Simulation summary

Formula & Symmetry & Theory & Remark & Enthalpy of formation [eV/atom] \\
\hline
TiAl7 & Fm-3m & hybrid DFT (HSE06) & - & -0.14 \\
CrV$_2$CN$_2$ & Fmmm & PET-OMat-S (machine-learned potential) & - & -0.66 \\
Pt$_5$ZnAl$_2$ & Cmmm & AM05 & doubtful: it includes the strain energy of another functional's geometry & -0.80 \\
Zr$_2$SSe$_3$ & Pmm2 & HSE06+D3(BJ) & doubtful: it includes the strain energy of another functional's geometry & -1.41 \\